Simulation summary

## YInFe2O6 (R32, No. 155)
PBEsol results
crystal density: 6.590 g/cm³
average nearest-neighbor distance: 1.974 angstrom
a: 5.347 angstrom
c: 12.56 angstrom
average of the 6 shortest interatomic distances from the Fe site: 1.935 angstrom

## BiVO4 (Cmmm, No. 65), at the lattice parameters of InVO4
PBEsol results
computed band-gap energy: 0.0 eV

## SrTi2HfO6 (R32), at 1.5 GPa
SevenNet-0 (machine-learned potential) results
volume per atom: 12 Å^3/atom

## ordered In0.25Al0.75N (P3m1, No. 156), under 4 GPa pressure
PBE results
direction-averaged hole mass mh (harmonic mean): 0.719 mₑ

## CaFe2Se4 (Fd-3m, No. 227)
PBE results
remark: not the ground state
net magnetization: 0.3 μB/atom

## GeC3O8 (C2, No. 5)
PBEsol results
average of the 4 shortest interatomic distances from the C site: 1.401 angstrom

## B2AsSb (P-4m2, No. 115), (001) in-plane biaxial strain of -2%
r2SCAN results
softest optical mode frequency at q = 0 (negative if unstable): 160.4 cm⁻¹

## ordered Cd0.6Hg0.4S0.8Se0.2 (R3m, No. 160)
PBE results
crystal density: 5.776 g/cm³
average nearest-neighbor distance: 2.587 angstrom
a: 4.253 angstrom
c: 52.05 angstrom
average of the 4 shortest interatomic distances from the Hg site: 2.613 angstrom